Relaxed structures from a DFT study of the Si vacancy at the Si core of the 90° Shockley partial in SiC (F-43m)

They can include metastable forms and reference structures, such as a clean host or a free molecule. Learned potentials proposed many of the starting structures, and made any amorphous part.

The defect in the dipole's cell (C288Si287, charge +1, net moment 1 μB), relaxed in r2SCAN:
575
Lattice="15.0888 -15.1411 0.0158 16.9147 15.1411 -0.0209 0 0 12.3218" pbc="T T T"
C 15.715 -12.923 0.016
Si 17.459 -12.277 0.02
C 12.054 -10.413 0.017
C 17.394 -10.392 0.009
Si 13.837 -9.777 0.015
C 8.444 -7.878 0.026
C 13.824 -7.881 0.011
Si 15.609 -7.252 0.007
Si 10.244 -7.247 0.011
C 15.646 -5.361 0.005
Si 22.704 -4.788 0.016
Si 6.636 -4.678 0.029
Si 12.099 -4.717 0.005
C 22.756 -2.902 0.02
C 27.852 -2.92 0.008
C 6.613 -2.71 0.034
Si 8.463 -2.29 0.016
Si 2.899 -2.185 0.025
C 2.659 -0.298 0.036
Si 0.832 0.327 0.007
C 27.269 2.158 0.01
C 5.843 2.3 0.004
Si 29.045 2.829 0
C 12.84 4.738 -0.007
C 18.149 4.738 -0.002
C 23.547 4.685 0.033
Si 25.351 5.329 0.011
Si 14.612 5.366 -0.005
Si 19.949 5.361 0.006
C 14.63 7.246 0.002
C 19.975 7.267 0.006
Si 11.101 7.841 0.011
Si 16.398 7.886 -0.001
Si 21.767 7.901 0.015
C 11.084 9.706 0.042
C 16.371 9.776 -0.002
C 21.759 9.825 0.009
Si 12.83 10.35 0.004
Si 18.137 10.415 0
C 18.052 12.306 -0.006
Si 14.478 12.907 -0.013
Si 10.8 0.44 0.066
Si 6.117 0.463 0.144
Si 23.541 2.756 0.067
Si 24.527 -2.326 0.169
C 25.059 -0.501 0.608
Si 8.543 0.382 1.113
C 26.595 -0.495 1.319
C 8.424 2.275 1.424
C 20.023 -10.352 1.53
C 16.491 -7.881 1.546
C 21.78 -7.895 1.52
Si 23.548 -7.302 1.538
Si 18.261 -7.244 1.541
C 18.293 -5.364 1.54
Si 20.069 -4.752 1.539
Si 9.382 -4.71 1.542
Si 14.776 -4.729 1.546
C 20.15 -2.868 1.535
C 9.448 -2.779 1.514
C 14.877 -2.836 1.545
Si 21.926 -2.273 1.55
Si 11.35 -2.165 1.536
Si 16.695 -2.203 1.535
C 22.17 -0.381 1.487
C 11.659 -0.297 1.546
C 16.921 -0.317 1.519
Si 13.445 0.33 1.535
Si 18.752 0.312 1.493
Si 30.183 0.313 1.516
C 3.253 2.237 1.546
C 13.615 2.213 1.525
C 18.951 2.201 1.524
Si 15.404 2.847 1.529
Si 20.788 2.805 1.532
Si 4.962 2.932 1.535
Si 10.172 2.909 1.504
C 15.482 4.733 1.534
C 20.842 4.712 1.543
C 26.243 4.667 1.546
C 10.204 4.764 1.519
Si 6.698 5.385 1.481
Si 11.974 5.365 1.533
Si 17.267 5.368 1.537
C 11.984 7.23 1.548
C 17.29 7.26 1.54
Si 13.744 7.866 1.543
Si 19.073 7.895 1.544
C 13.717 9.745 1.547
C 19.052 9.794 1.542
Si 15.467 10.394 1.538
C 15.381 12.281 1.528
Si 17.12 12.933 1.531
C 16.905 14.825 1.523
C 13.055 -12.934 1.553
Si 14.815 -12.293 1.557
C 14.738 -10.404 1.554
Si 11.131 -9.806 1.559
Si 16.504 -9.767 1.55
C 11.131 -7.886 1.556
Si 12.932 -7.255 1.553
Si 7.544 -7.238 1.571
C 23.546 -5.452 1.551
C 12.968 -5.352 1.552
C 7.558 -5.295 1.566
Si 25.295 -4.843 1.62
C 3.849 -2.803 1.569
Si 26.97 -2.332 1.556
Si 5.625 -2.115 1.605
Si 3.475 0.355 1.586
Si 26.269 2.725 1.557
Si 22.651 5.328 1.572
C 22.668 7.257 1.557
Si 20.831 10.441 1.55
C 25.268 -2.999 1.713
C 5.317 -0.242 1.657
C 24.382 2.108 1.659
Si 23.919 0.231 1.869
C 9.036 -0.297 2.876
C 29.29 -0.335 3.018
Si 21.336 0.268 3.016
Si 27.408 0.264 2.967
C 10.993 2.228 3.043
Si 7.562 2.938 2.991
C 7.576 4.791 3.018
C 15.712 -12.924 3.099
Si 17.457 -12.279 3.103
C 12.05 -10.421 3.097
C 17.392 -10.396 3.091
Si 13.834 -9.781 3.094
Si 19.144 -9.748 3.081
C 8.442 -7.884 3.107
C 13.823 -7.885 3.092
C 19.13 -7.88 3.079
Si 15.608 -7.254 3.087
Si 20.898 -7.276 3.066
Si 10.24 -7.243 3.1
C 15.646 -5.363 3.085
C 20.907 -5.418 3.075
C 10.266 -5.316 3.097
Si 22.673 -4.848 3.084
Si 12.089 -4.709 3.095
Si 17.433 -4.732 3.08
Si 6.65 -4.64 3.114
C 22.679 -3.021 3.085
C 27.855 -2.904 3.103
C 12.167 -2.808 3.1
C 17.533 -2.845 3.076
C 6.651 -2.669 3.115
Si 2.875 -2.192 3.104
Si 14.023 -2.194 3.088
Si 19.325 -2.223 3.072
Si 8.586 -2.119 3.062
C 2.624 -0.302 3.107
C 14.254 -0.31 3.088
C 19.538 -0.334 3.052
Si 0.824 0.327 3.084
Si 10.806 0.347 3.067
Si 16.079 0.325 3.071
C 16.267 2.211 3.067
C 21.652 2.157 3.095
C 27.245 2.164 3.07
C 5.805 2.362 3.075
Si 12.77 2.85 3.064
Si 18.075 2.841 3.067
Si 29.034 2.819 3.068
C 12.836 4.728 3.073
C 18.151 4.735 3.075
C 23.543 4.682 3.133
Si 25.35 5.324 3.094
Si 9.339 5.389 3.055
Si 14.61 5.36 3.075
Si 19.951 5.358 3.083
C 9.338 7.243 3.07
C 14.627 7.242 3.081
C 19.976 7.266 3.083
Si 11.107 7.842 3.094
Si 16.395 7.882 3.08
Si 21.77 7.905 3.094
C 11.095 9.695 3.124
C 16.365 9.771 3.079
C 21.766 9.831 3.088
Si 12.831 10.356 3.093
Si 18.129 10.409 3.08
C 18.036 12.298 3.073
Si 14.473 12.916 3.06
Si 5.985 0.518 3.25
Si 23.53 2.756 3.188
Si 24.361 -2.35 3.265
C 23.845 -0.514 3.731
Si 8.082 0.515 4.239
C 22.303 -0.502 4.401
C 8.428 2.321 4.522
C 13.039 -12.937 4.631
Si 14.808 -12.299 4.638
C 14.734 -10.407 4.636
C 20.024 -10.355 4.627
Si 11.149 -9.782 4.64
Si 16.502 -9.77 4.632
C 11.141 -7.872 4.638
C 16.489 -7.884 4.627
C 21.779 -7.879 4.606
Si 23.549 -7.284 4.626
Si 7.542 -7.234 4.648
Si 12.937 -7.248 4.633
Si 18.259 -7.249 4.62
C 12.973 -5.351 4.63
C 18.288 -5.371 4.62
C 23.548 -5.43 4.637
C 7.551 -5.3 4.648
Si 20.064 -4.767 4.615
Si 9.364 -4.666 4.644
Si 14.777 -4.728 4.625
C 20.137 -2.893 4.615
C 3.814 -2.829 4.639
C 14.881 -2.838 4.622
C 9.403 -2.739 4.642
Si 21.909 -2.33 4.607
Si 26.966 -2.273 4.634
Si 16.695 -2.202 4.617
C 26.74 -0.38 4.552
C 16.915 -0.316 4.611
Si 13.41 0.341 4.632
Si 18.729 0.316 4.596
Si 30.16 0.31 4.581
C 3.248 2.234 4.632
C 13.622 2.219 4.606
C 18.937 2.206 4.612
Si 15.411 2.847 4.608
Si 20.768 2.819 4.619
Si 26.339 2.806 4.643
Si 4.967 2.922 4.627
Si 10.185 2.903 4.58
C 15.486 4.734 4.614
C 20.834 4.721 4.628
C 26.278 4.712 4.629
C 10.21 4.765 4.594
Si 6.694 5.405 4.574
Si 11.979 5.369 4.615
Si 17.269 5.365 4.616
C 11.987 7.234 4.631
C 17.289 7.256 4.62
C 22.664 7.26 4.638
Si 13.748 7.867 4.623
Si 19.069 7.887 4.624
C 13.721 9.741 4.627
C 19.041 9.782 4.62
Si 15.467 10.397 4.618
Si 20.817 10.424 4.626
C 15.379 12.287 4.607
Si 17.119 12.934 4.612
C 16.9 14.827 4.601
Si 25.306 -4.827 4.679
C 25.284 -2.975 4.738
Si 11.291 -2.155 4.653
Si 5.576 -2.14 4.655
C 5.155 -0.28 4.713
C 11.542 -0.271 4.668
Si 3.415 0.342 4.668
C 24.556 2.142 4.744
Si 22.643 5.34 4.653
Si 24.991 0.258 4.956
C 7.816 -0.279 5.936
Si 21.509 0.26 6.045
Si 19.337 -2.22 6.147
Si 8.32 -2.123 6.111
C 19.624 -0.336 6.096
C 29.371 -0.338 6.138
Si 16.073 0.326 6.146
Si 27.573 0.263 6.088
C 21.684 2.159 6.137
C 5.87 2.266 6.144
C 11.066 2.345 6.132
Si 12.818 2.899 6.147
Si 7.579 2.954 6.068
C 7.573 4.802 6.105
Si 9.341 5.393 6.131
C 9.341 7.244 6.147
C 15.71 -12.924 6.181
Si 17.456 -12.279 6.182
C 12.054 -10.413 6.181
C 17.394 -10.393 6.172
Si 13.837 -9.777 6.178
Si 19.145 -9.735 6.161
C 8.443 -7.877 6.188
C 13.824 -7.881 6.173
C 19.137 -7.864 6.16
Si 15.61 -7.252 6.168
Si 20.908 -7.253 6.152
Si 10.239 -7.234 6.179
C 15.646 -5.361 6.166
C 20.931 -5.381 6.16
C 10.269 -5.313 6.174
Si 22.705 -4.787 6.177
Si 6.603 -4.689 6.187
Si 12.091 -4.711 6.169
Si 17.435 -4.73 6.16
C 22.757 -2.901 6.181
C 27.854 -2.916 6.171
C 6.532 -2.796 6.188
C 12.187 -2.819 6.164
C 17.537 -2.841 6.156
Si 2.884 -2.189 6.189
Si 14.027 -2.195 6.161
C 2.636 -0.301 6.226
C 14.262 -0.312 6.157
Si 0.823 0.326 6.185
Si 6.055 0.374 6.194
C 16.265 2.212 6.151
C 27.269 2.159 6.173
Si 18.07 2.844 6.151
Si 23.541 2.756 6.228
Si 29.045 2.83 6.164
C 18.148 4.735 6.159
C 23.547 4.685 6.194
C 12.863 4.764 6.155
Si 25.35 5.332 6.173
Si 14.626 5.379 6.157
Si 19.946 5.356 6.167
C 14.637 7.256 6.163
C 19.967 7.256 6.167
Si 11.107 7.853 6.173
Si 16.402 7.89 6.16
Si 21.756 7.89 6.175
C 11.087 9.715 6.204
C 16.37 9.777 6.16
C 21.736 9.794 6.168
Si 12.833 10.356 6.166
Si 18.133 10.413 6.16
C 18.042 12.303 6.157
Si 14.48 12.909 6.15
Si 24.528 -2.325 6.33
Si 10.899 0.502 6.275
C 25.06 -0.5 6.77
Si 8.801 0.539 7.269
C 26.595 -0.494 7.481
C 22.169 -0.381 7.647
C 8.445 2.347 7.574
C 13.057 -12.934 7.717
Si 14.818 -12.293 7.721
C 14.739 -10.404 7.717
C 20.029 -10.361 7.688
Si 11.131 -9.803 7.721
Si 16.506 -9.767 7.712
C 11.13 -7.88 7.718
C 16.492 -7.881 7.707
C 21.778 -7.881 7.689
Si 12.932 -7.252 7.714
Si 23.549 -7.294 7.702
Si 7.546 -7.226 7.729
Si 18.262 -7.244 7.701
C 12.968 -5.35 7.711
C 18.294 -5.364 7.7
C 23.546 -5.447 7.714
C 7.555 -5.286 7.723
Si 20.07 -4.752 7.7
Si 14.775 -4.727 7.706
Si 9.364 -4.632 7.692
C 20.151 -2.867 7.695
C 3.844 -2.8 7.731
C 14.878 -2.835 7.703
C 9.402 -2.677 7.654
Si 21.927 -2.272 7.711
Si 26.971 -2.33 7.718
Si 16.696 -2.201 7.694
Si 11.332 -2.145 7.692
C 16.923 -0.315 7.679
Si 13.47 0.33 7.717
Si 18.752 0.313 7.654
Si 30.186 0.314 7.686
C 3.265 2.236 7.703
C 13.635 2.218 7.691
C 18.952 2.202 7.685
Si 26.269 2.727 7.719
Si 20.789 2.806 7.693
Si 4.981 2.914 7.678
Si 15.415 2.85 7.694
Si 10.195 2.958 7.655
C 15.489 4.737 7.698
C 20.843 4.713 7.705
C 26.243 4.67 7.707
C 10.218 4.801 7.681
Si 22.652 5.331 7.733
Si 6.694 5.406 7.652
Si 11.988 5.384 7.693
Si 17.271 5.371 7.699
C 11.991 7.244 7.71
C 17.292 7.263 7.702
C 22.669 7.259 7.718
Si 13.75 7.875 7.704
Si 19.073 7.896 7.705
C 13.721 9.751 7.709
C 19.05 9.795 7.704
Si 15.47 10.398 7.701
Si 20.83 10.44 7.706
C 15.384 12.284 7.693
Si 17.124 12.935 7.697
C 16.91 14.826 7.702
Si 25.296 -4.84 7.783
Si 5.626 -2.127 7.75
C 11.708 -0.297 7.75
C 5.409 -0.232 7.83
Si 3.52 0.358 7.755
C 24.382 2.109 7.82
C 25.269 -2.997 7.875
Si 23.919 0.232 8.03
C 8.935 -0.119 9.102
Si 27.406 0.264 9.129
Si 7.572 2.945 9.126
Si 19.147 -9.75 9.238
C 19.132 -7.881 9.239
Si 15.609 -7.253 9.247
Si 20.897 -7.272 9.233
C 15.647 -5.363 9.244
C 20.906 -5.415 9.24
C 10.261 -5.287 9.243
Si 22.673 -4.846 9.248
Si 17.434 -4.731 9.24
C 22.679 -3.02 9.247
C 17.534 -2.844 9.236
Si 14.028 -2.191 9.245
Si 19.326 -2.222 9.233
Si 8.553 -2.02 9.213
C 19.539 -0.333 9.212
C 29.287 -0.336 9.181
Si 16.092 0.326 9.239
Si 21.337 0.269 9.177
Si 10.8 0.373 9.24
C 11.004 2.241 9.19
C 16.272 2.213 9.233
C 27.245 2.164 9.231
C 5.82 2.371 9.234
Si 18.078 2.843 9.231
Si 29.035 2.819 9.229
Si 12.778 2.856 9.221
C 12.839 4.732 9.232
C 18.154 4.738 9.238
C 7.579 4.797 9.186
Si 9.338 5.393 9.217
Si 14.613 5.364 9.236
Si 19.953 5.362 9.244
C 9.34 7.246 9.235
C 14.63 7.245 9.242
C 19.98 7.271 9.245
Si 16.399 7.886 9.242
C 16.371 9.776 9.241
C 21.773 9.84 9.247
Si 18.137 10.415 9.242
C 18.051 12.307 9.239
Si 14.473 12.917 9.223
C 15.724 -12.923 9.261
Si 17.47 -12.28 9.261
C 12.051 -10.42 9.257
C 17.397 -10.398 9.251
Si 13.835 -9.781 9.254
C 8.443 -7.876 9.267
C 13.824 -7.885 9.251
Si 10.237 -7.229 9.254
Si 12.091 -4.702 9.25
Si 6.659 -4.628 9.264
C 27.856 -2.904 9.266
C 12.171 -2.807 9.252
C 6.658 -2.662 9.273
Si 2.897 -2.185 9.269
C 2.686 -0.295 9.287
C 14.279 -0.309 9.262
Si 0.854 0.33 9.254
C 21.653 2.159 9.257
Si 23.53 2.758 9.349
C 23.544 4.686 9.294
Si 25.351 5.329 9.254
Si 11.108 7.842 9.256
Si 21.773 7.911 9.252
C 11.095 9.695 9.287
Si 12.831 10.356 9.255
Si 24.36 -2.349 9.427
Si 6.162 0.565 9.416
C 23.844 -0.513 9.893
C 8.011 0.729 9.934
C 22.302 -0.501 10.563
C 8.386 2.113 10.603
C 26.737 -0.381 10.712
Si 30.163 0.311 10.739
Si 10.142 2.835 10.717
Si 6.699 5.399 10.735
C 13.043 -12.937 10.79
Si 14.812 -12.298 10.796
C 14.735 -10.407 10.795
C 20.027 -10.348 10.788
Si 11.15 -9.782 10.797
Si 16.503 -9.77 10.791
C 11.141 -7.87 10.791
C 16.489 -7.884 10.787
C 21.78 -7.883 10.772
Si 23.549 -7.288 10.79
Si 7.546 -7.232 10.808
Si 12.938 -7.249 10.79
Si 18.259 -7.249 10.78
C 12.974 -5.351 10.786
C 18.288 -5.371 10.781
C 23.548 -5.433 10.8
C 7.56 -5.285 10.807
Si 20.063 -4.765 10.778
Si 25.305 -4.83 10.841
Si 9.371 -4.672 10.792
Si 14.78 -4.729 10.784
C 20.136 -2.891 10.777
C 3.859 -2.8 10.807
C 14.885 -2.84 10.781
C 9.42 -2.687 10.789
Si 21.909 -2.329 10.769
Si 26.965 -2.274 10.795
Si 11.322 -2.15 10.801
Si 16.699 -2.202 10.777
Si 5.638 -2.109 10.806
C 11.547 -0.275 10.82
C 16.925 -0.316 10.776
Si 13.416 0.339 10.792
Si 18.734 0.317 10.76
Si 3.507 0.358 10.838
C 3.267 2.238 10.793
C 13.613 2.217 10.769
C 18.94 2.207 10.775
Si 15.407 2.847 10.771
Si 20.77 2.822 10.781
Si 26.339 2.806 10.803
Si 4.974 2.936 10.78
C 10.183 4.717 10.75
C 15.484 4.734 10.776
C 20.837 4.725 10.789
C 26.279 4.713 10.789
Si 11.962 5.344 10.773
Si 22.645 5.344 10.815
Si 17.27 5.368 10.778
C 11.978 7.216 10.791
C 17.293 7.261 10.781
C 22.667 7.269 10.798
Si 13.742 7.858 10.784
Si 19.076 7.896 10.784
C 13.719 9.736 10.788
C 19.056 9.796 10.783
Si 15.467 10.395 10.779
Si 20.837 10.444 10.784
C 15.382 12.287 10.769
Si 17.124 12.935 10.773
C 16.907 14.827 10.756
C 25.282 -2.977 10.9
C 5.357 -0.238 10.899
C 24.556 2.142 10.905
Si 24.99 0.258 11.117
Si 21.509 0.26 12.207
Si 27.571 0.262 12.246
Si 7.578 2.877 12.203
C 7.583 4.747 12.248
Si 19.143 -9.731 12.321
C 19.136 -7.862 12.32
Si 20.908 -7.255 12.312
C 20.93 -5.382 12.321
C 10.275 -5.325 12.323
Si 17.434 -4.73 12.321
C 12.195 -2.824 12.322
C 17.538 -2.842 12.318
Si 14.036 -2.198 12.32
Si 19.337 -2.219 12.309
C 14.264 -0.315 12.316
C 19.627 -0.336 12.259
C 29.369 -0.339 12.293
Si 16.075 0.324 12.307
C 16.262 2.212 12.312
C 21.685 2.16 12.298
C 11.006 2.283 12.288
Si 18.07 2.845 12.312
Si 12.78 2.869 12.305
Si 9.337 5.365 12.289
C 9.339 7.223 12.307
